First-principles data

TPSS gives cubic BaCa$_{3}$Pd (Pm-3m) an energy of formation of -0.3 eV/atom.

PBEsol predicts that hexagonal LiMgP (P6$_{3}$mc) has an energy of formation of -0.7 eV/atom.

In experiments on K2SeO4 (Pnma), the formation enthalpy is -1121.3 kJ/mol (298.15 K, reaction calorimetry). PBEsol predicts that K2SeO4 (I4/mmm) has an energy of formation of -1.1 eV/atom.

In the lab, MgH2 (P42/mnm) shows a formation enthalpy of -74 kJ/mol, or -0.256 eV/atom (298 K). PET-OMAD-S (machine-learned potential) predicts that γ-magnesium hydride (Pbcn) (started as Pca21) has an energy of formation of -0.2 eV/atom.

PBEsol predicts that rhombohedral GaB$_{4}$P$_{5}$ (R3m) has an energy of formation of -0.3 eV/atom.

rVV10 gives Ga2Al2Te5S (Cm) an energy of formation of -0.4 eV/atom.

r2SCAN predicts that Nb4MoWC2N4 (Cm) has an energy of formation of -0.8 eV/atom.

PET-OMat-S (machine-learned potential) predicts that TiNiSi4 (R-3m) has an energy of formation of -0.3 eV/atom.